Calculated properties

The (001) surface of Hf2Ni3Cu4 (C2/m) (18.1 Å film) was studied in HSE06 hybrid DFT (remark: doubtful: it includes the strain energy of another functional's geometry), where its surface energy γ equals 1.58 J/m^2.
Within Stillinger-Weber (force field), monoclinic ordered Hg0.75Zn0.25S (Cm, No. 8) is found to have a V/N of 23.7 Å³/atom.
Within r2SCAN meta-GGA, a Zr-on-Sr substitution in rhombohedral SrMgNiGa (R3m, No. 160) (1/8 substitution) is found to have a density of electronic states g(E) within roughly 0.4 eV on either side of the Fermi level of 0.628 states/eV per atom.
Ni substituting for Fe in Sc2FeCo3 (R-3m) (1 in 4) was studied in DFT (PBEsol), where its substitution energy E_sub equals -0.14 eV.
monoclinic Cs2PuO2Br4 (C2/m, No. 12) was studied in TASK, where its largest single-site spin moment (m_max) equals 2.772 Bohr magnetons.
The (100) facet of monoclinic K2CdSnS4 (C2, No. 5) (thickness t = 14.2 Å) was studied in HSE06 hybrid DFT, where its surface energy γ equals 0.23 J/m^2.
Within r2SCAN-L, a Hf-on-Ti substitution (13-fold site) in hexagonal Ti6FeIn2 (P-62m, No. 189) (1/18 substitution) is found to have a density of electronic states g(E) within roughly 0.4 eV on either side of the Fermi level of 1.185 states/eV per atom.
The (010) facet of monoclinic SrCF (C2/m, No. 12) (thickness t = 10.2 Å) was studied in HSE06 hybrid DFT, where its electron affinity equals 0.87 eV.
An In-on-Sr substitution in orthorhombic Sr2Cu3O5 (Cmmm, No. 65) (1/8 substitution) was studied in DFT (PBEsol), where its substitution energy E_sub equals 3.48 eV.
The (10-10) surface of La6ZnBi2 (P-62m) (7.5 Å film) was studied in HSE06 hybrid DFT (remark: doubtful: it includes the strain energy of another functional's geometry), where its surface energy γ equals 0.79 J/m^2.
A (110) film of Ti5In4 (about 7 Å thick, with Sn for the outermost In) was studied in HSE06 hybrid DFT, where its density of electronic states g(E) within roughly 0.2 eV on either side of the Fermi level equals 0.567 states/eV per atom.
The (110) facet of tetragonal BeCdSe2 (I-42d, No. 122) (thickness t = 6.0 Å) was studied in HSEsol, where its computed VBM–CBM gap equals 3.11 eV.